Simulation summary

[DD-PBE0 on HSE06 geometries] OZn, S–S defect pair (S_O–S_O), charge +1, spin 1/2, about Cs symmetry, nucleus: Zn with 3 O at 1.93 to 1.94 Å and 1 S at 2.34 Å, 2.34 Å from the atom with the most spin, mean of 2 alike (remark: this charge is never the stable one; the isotropic part lacks core polarization): ⁶⁷Zn isotropic hyperfine interaction A_iso = -6.73 MHz, ⁶⁷Zn dipolar hyperfine coupling T (A∥ = a_iso + 2T) = 4.48 MHz
[CCSD(T)//ωB97X-D3(BJ)] gas-phase dissociative ionization e⁻ + SiCl3(NEt2) → SiCl3⁺ + NEt2 + 2 e⁻ (remark: not checked against measurements): thermochemical onset at 0 K = 12.09 eV
[B2GP-PLYP-D3(BJ)//ωB97X-D3(BJ)] gas-phase dissociative ionization e⁻ + Hf(MeCp)(NMe2) → Hf(MeCp) + NMe2⁺ (rearranged) + 2 e⁻ (remark: not checked against measurements; a ground state's spin is unsure; spin-contaminated): thermochemical onset at 0 K = 9.71 eV
[r²SCAN+rVV10] otherwise H-terminated diamond (111) surface, reaction B(CH3)3(g) → B(CH3)2* + CH3* (dissociative adsorption) at two neighbouring top atoms (bare C and bare C), slab model with a 0.88 nm² lateral cell: formed B-C bond length in the final state (FS) = 1.67 Å, length of the newly formed C-C bond in the product = 1.53 Å
[r²SCAN molecular dynamics] Si0.5Ge0.5(100) (2×1), H-capped on every dimer atom, with 3.3 nm⁻² of extra O added, recoil ejection of O from the surface, individual trajectory of oxygen recoiling perpendicularly outward from 1.36 Å below the slab's highest atom, initial kinetic energy 12.35 eV, 2 O–Si bonds to the surface, 0 K, 1.22 nm² cell: out-of-plane kinetic energy of the oxygen atom at 58.73 fs = 0.58 eV, out-of-plane kinetic energy of the oxygen atom at 80.17 fs = 0.47 eV
[r²SCAN] Al2MgO4 spinel in Fd-3m, no. 227, Mg-site Ir (Ir_Mg) (remark: the spin is unsure): number of singly occupied orbitals in the +3 charge state = 0.0, number of singly occupied orbitals in the +2 charge state = 1, number of singly occupied orbitals in the +1 charge state = 2, number of singly occupied orbitals in the 0 charge state = 3, number of singly occupied orbitals in the -2 charge state = 1, number of singly occupied orbitals in the -3 charge state = 0.0
[ωB97X-D3(BJ)] the transition state of the gas-phase protolysis SiH(N(CH3)2)3 + CH3OH → Si(N(CH3)2)3(OCH3) + H2, singlet path: imaginary frequency ν‡ (absolute value) = 900 cm⁻¹, silicon–hydrogen interatomic distance for the additional bond joining the reactants = 1.95 Å, Si-H Mayer bond order (extra bond between the reactants) = 0.16, q_Hirshfeld (first reactant fragment) = -0.11 e
[RPBE on rescaled r²SCAN geometries] AlCV2 in P6_3/mmc, no. 194, V_C–O complex, O neighboring 6 V, incl. C vacancy formation, μ_O from H2O with H2 as product, μ_C from pure C (remark: not checked against measurements): solution energy without ZPE correction = 0.99 eV, ΔE_sol (with r2SCAN ZPE correction) = 0.79 eV
[HISS] cubic Y2O3 in Ia-3, Si on Y's site, on the Y site with 6 O neighbours at a mean 2.28 Å, net spin 1 μB at charge 0 and 0 μB at charge -1, in a metastable form at charge 0 (remark: it has rearranged away from the named sites; one charge is never the lowest (negative U); such barriers missed their lab check, and real ones can be far lower): height of the crossing point above the initial-state minimum in the configuration coordinate diagram, electron capture at q = 0 = 0.03 eV, Marcus barrier for electron capture in charge state 0 = 0.03 eV
[harmonic transition-state theory on RPBE//rev-vdW-DF2] reaction Ru(cymene)(chd)* → Ru(cyclo[CH2CHCHCHCHCH])(cymene)* + H* on Ru(0001) precovered with 5.0 O per nm², 1.59 nm² cell, chd: 1,3-cyclohexadiene, cymene: p-cymene (remark: may be too fast, as any rise to the separated fragments isn't counted; the reactant is unbound in this method, so this means little): lg(k_fwd/s⁻¹) at 200 °C = 2.8, lg(k_fwd/s⁻¹) at 300 °C = 4.6, lg(k_fwd/s⁻¹) at 400 °C = 5.9
[rev-vdW-DF2] I atom adsorbed on the Al-terminated Ni2Al3(10-11) surface (remark: this method missed its lab check): adsorption energy E_ads (negative = bound) = -3.35 eV, formation energy referenced to gas-phase HI and H2 = -2.23 eV
[r²SCAN+rVV10] carbon-doped polar orthorhombic Hf0.5Zr0.5O2 (space group Pca2_1), C on 3.12% of anion sites, compensating V_O on 3.12% of O sites, zero pressure, one Hf16Zr16C2O60 SQS: average volume per cation = 33.65 Å3, average polar anion displacement relative to the fluorite structure = 0.242 Å
[HSE06] beta-Ga2O3 in C2/m, no. 12, vacancy–N defect pair (Vac_Ga–N_O), mean bond lengths 1.84 Å to the 4 O neighbours of the Ga site and 1.91 Å to the 3 Ga neighbours of the O site, net magnetization 1 μB at charge +3 and 0 μB at charge +2, metastable configuration of charge +2 (remark: one charge is never the lowest (negative U); the same atoms are lower as another defect; it has rearranged away from the named sites): configuration-coordinate difference ΔQ between the q = +3 and q = +2 equilibrium geometries = 2.73 amu^½ Å, maximum atomic displacement between charge states +3 and +2 = 0.19 Å
[LAK on r²SCAN geometries] amorphous ternary oxide containing gallium and zinc in a mole ratio of 1 to 5, O atom (bonded to 1 Ga and 3 Zn; 2.89 Å from the defect) at interstitial H (charge -1; as H on metal; nearest metals Zn at 1.6 Å, Zn at 1.6 Å, Zn at 2.8 Å, Zn at 2.9 Å and Zn at 3.2 Å) (remark: such values missed their lab check; a learned potential made the glass; usually not the lowest form at this charge; includes a lasting rearrangement of the glass): nuclear quadrupole coupling constant C_Q of ¹⁷O = -2.50 MHz
[PBEsol] a-InGaZnO4 surface at a coverage of 6.9 OH/nm², band of the In-O stretch of OH bonded to Al and In (mixed with the bend of OH bonded to Al and In; the higher in wavenumber of 2 such; one mode per cell) at the reacting site before the step O-H* + O-AlMe2* → (O)2AlMe* + CH4 (earlier: AlMe3 monomer binds at O-H and loses Me as CH4), computational cell 1.2 nm² in area (remark: such values missed their lab check in r2SCAN+rVV10; one small patch, and a learned potential made the glass): wave number (harmonic) = 396 cm⁻¹
[HSE06] Si, Te–B defect pair (Te_Si–B_Si), charge 0, spin 1/2, about Cs symmetry, nucleus: Te with 1 B at 2.40 Å and 3 Si at 2.64 to 2.66 Å, part of the defect, 2.66 Å from the atom with the most spin (remark: the cell is far too small for this state; sensitive to the k-mesh; the isotropic part lacks core polarization; in a test radical the isotropic part was over 25% off the all-electron value): smallest-magnitude eigenvalue of the ¹²⁵Te hyperfine tensor A = -2990 MHz, ¹²⁵Te Ayy (principal hyperfine value intermediate in magnitude) = -3001 MHz, largest-magnitude principal value of the ¹²⁵Te hyperfine tensor = -3023 MHz
[G0W0@ωB97X-D3(BJ)//ωB97X-D3(BJ)] gaseous ZnCl(NMe2), name: chloro(dimethylamido)zinc (remark: not checked against measurements): ionisation energy of occupied level 8, counted from the highest, degenerate levels grouped = 15.5 eV, ionisation energy of occupied level 9, counted from the highest, degenerate levels grouped = 15.9 eV, ionisation energy of occupied level 10, counted from the highest, degenerate levels grouped = 17.7 eV, ionisation energy of occupied level 11, counted from the highest, degenerate levels grouped = 17.9 eV, ionisation energy of occupied level 12, counted from the highest, degenerate levels grouped = 20.4 eV, ionisation energy of occupied level 13, counted from the highest, degenerate levels grouped = 23.0 eV
[LAK on r²SCAN geometries] amorphous phase of In-Ga-Zn-O with 1:4:1 cation stoichiometry, Ga atom (neighbours O at 1.91, 1.96 and 1.96 Å; H at 1.67 Å; nearest metal Ga at 2.64 Å; 1.67 Å from the defect) at an O vacancy with one H 2.2 Å away (charge 0; as H on metal; the missing O was bonded to 3 Ga; the metals nearest to the vacant site are Ga at 1.6 Å, Ga at 1.7 Å, Ga at 2.4 Å, Ga at 3.7 Å and Ga at 3.7 Å) (remark: a learned potential made the glass; this form is never the stable one in HSE06): s-projected atomic spin population (PAW sphere) = -0.007 electrons, p-electron spin moment of the atom within its PAW sphere = 0.073 electrons, spin-up minus spin-down d occupation in the atom's PAW sphere = 0.024 electrons
[PW6B95-D3(BJ)//ωB97X-D3(BJ)] formation of VOCl2 and CH3Cl from VOCl3 and CH3 via gas-phase abstraction (remark: the same calculation in ωB97M-V missed its lab check on activation energies): ΔH‡ (298 K, doublet path, vs. separated reactants) = 1.9 kJ/mol
[HSE06] SeZn, Zn vacancy defect (Vac_Zn), minimum-energy configuration at every charge state (remark: it may have changed its form; a charge isn't stable at this strain; not checked against measurements): defect level (-1/-2) above Ev with -2% biaxial strain in the (001) plane, in the energetically preferred orientation = 0.643 eV
[LAK on r²SCAN geometries] amorphous phase of In-Ga-Zn-O with 1:3:2 cation stoichiometry, In atom (bonded to 5 O at 2.08 to 2.22 Å), sample 6, generated by quenching, no defect introduced (remark: such values missed their lab check, which had only other elements; a learned potential made the glass): QCC C_Q for In-115 = -191 MHz
[r²SCAN] zinc-blende GaP in F-43m, Re on Ga's site, in its lowest form at each charge (remark: not checked against measurements): lowest principal value of the defect elastic dipole, q = -1, Fermi energy at the valence-band maximum (expansion positive) = -2.2 eV, second-largest principal value of the elastic dipole tensor Pij at q = -1 with the Fermi level at the valence band edge (positive sign for expansion) = -2.2 eV, largest eigenvalue of the defect force-dipole tensor at charge -1, with the Fermi level at the valence band edge (positive when the defect expands the lattice) = 1.4 eV
[r²SCAN] Ti in P6_3/mmc, no. 194, Sb diffusing by the vacancy mechanism, substitutional on the Ti site, paired with V_Ti: local magnetic moment on Sb in the most stable configuration = 0 μ_B, ΔV_rel (ground state) = -2.5 Å3, nearest antimony-titanium separation in the lowest-energy state = 2.87 Å
[PBEsol ΔSCF on r²SCAN+rVV10 geometries] clean rutile TiO2(110) surface, O atom (in CH3O; bonded to C, and to Ti of the surface) of the adsorbed product of the step MeOH → OMe* + H* (MeOH dissociates at a bond to H), surface concentration Γ = 0.87 nm⁻² (remark: the product may have lower forms): O 1s core ionization energy (relative to the vacuum level of the surface with no adsorbate, calibrated using one experimental peak) = 537.10 eV, O 1s binding energy shift relative to the substrate peak = 0.99 eV
[HISS] interstitial H near the interface of amorphous Al2O3 on amorphous SiO2, 3.0 Å into the amorphous Al2O3 from interface 1, bonded to 1 O at charge +1, bonded to 2 Al at charge -1, Fermi level at the VBM of amorphous Al2O3, against H2 molecules (remark: one site in one model; not checked against measurements): defect formation energy in charge state -1 = 5.19 eV
[DD-r²SCAN] c-In2O3, vacancy–Sn defect pair (Vac_In–Sn_In), In sites: CN = 6 to O, d_avg = 2.18 Å, and CN = 6 to O, d_avg = 2.19 Å, M = 1 μB (q = +1), 0 μB (q = 0) (remark: one charge is never the lowest (negative U); the host also self-traps holes; such values missed their lab check): emission bandwidth at 0 K for hole capture by a center of charge 0 = 0.52 eV
[r²SCAN+rVV10 on r²SCAN geometries] MoSi2 in I4/mmm, no. 139, cleavage fracture on a (001) plane decorated with Ni_Mo substitutional defects, C11b-type structure, Ni coverage 2.44 nm⁻² (1 per 4 in-plane primitive cells), neutral supercell, cut across a 1.33 Å interplanar gap, both faces Si-terminated (remark: not checked against measurements): change in the work of rigid separation from the pure host value, per nickel atom = -1.66 eV, maximum traction under rigid separation (estimated at the r2SCAN peak-traction opening) = 32.9 GPa, peak traction change Δσ_max/σ_max,0 relative to the pure crystal (estimated at the r²SCAN peak opening) = -9.3 %
[r²SCAN ΔSCF on r²SCAN+rVV10 geometries] fluorinated monoclinic HfO2(001) with 7.6 × 10¹⁴ bridging F atoms/cm², Si atom (bonded to 2 N and 2 C) of intact adsorbed SiMe2(NMe2)2, surface concentration Γ = 0.95 nm⁻² (remark: its lab check passed, but had no case like this; one of several forms of this termination; the surface is metastable, as it has a lower form): Si 2p3/2 core ionization energy (relative to the vacuum level of the surface with no adsorbate, calibrated using one experimental peak) = 106.67 eV
[PBEsol on rescaled r²SCAN geometries] AlSc in Pm-3m, no. 221, freestanding [110]-oriented nanowire, 1.01 nm in diameter,, modeled as a periodic Al10Sc10 cell of 20 atoms (remark: not checked against measurements): excess energy with respect to bulk at 0 K = 0.782 eV per atom, excess energy normalized by the nominal surface area at 0 K = 1.68 J/m2
[RPBE//rev-vdW-DF2] SiHN(CH3)2(a) → SiN(CH3)2(a) + H(a) on Ti5Si3(0001)-Si/Ti (remark: the program warned about an electronic state; the barrier may be too low, as DFT didn't follow the whole path): barrier height from the adsorbed reactant to the transition state = 0.77 eV
[rev-vdW-DF2] reaction TiCpCl3* → Ti(cyclo[CCHCHCHCH])Cl3* + H* on Al-terminated Al3Ti(110) precovered with 17.1 H per nm², slab area 1.4 × 10⁻¹⁴ cm² per cell (remark: this method missed its lab check on clean surfaces' barriers; the surface itself rearranges; the layer rearranges into a higher form than its reference, and a lower one may exist; the search may have missed a lower arrangement of the layer; any barrier to entering the layer is left out): transition-state energy referenced to the vapor-phase reactant = 0.11 eV
[optB88-vdW//rev-vdW-DF2] Rh(cyclo[CCHCHCHCH])(cod) adsorbed on Rh(100), cod: 1,5-cyclooctadiene (remark: the same calculation in rev-vdW-DF2 missed its lab check; an adsorbate's ring lies on the surface, and has nearly left its metal): formation energy, ΔE_form, using solid Rh, CH4 gas and H2 gas as references = 10.29 eV